{"compound": "ordered Sb₂Se₁.₅S₁.₅", "system": "2D form", "method": "MACE-MPA-0+D3(BJ) (machine-learned potential)", "energy of mixing from Sb2S3 and Sb2Se3 as such sheets [meV/atom]": 4.986}
{"compound": "ordered Sb₂Se₀.₅S₂.₅", "system": "2D form", "method": "PBEsol+D3(BJ)", "remark": "doubtful: it includes the strain energy of another functional's geometry", "energy of mixing from Sb2S3 and Sb2Se3 as such sheets [meV/atom]": 0.114}
{"compound": "S1 Sb2 Se2", "system": "2D form", "method": "GGA-PBE", "remark": "doubtful: it includes the strain energy of another functional's geometry", "energy of mixing from Sb2S3 and Sb2Se3 as such sheets [meV/atom]": -0.313}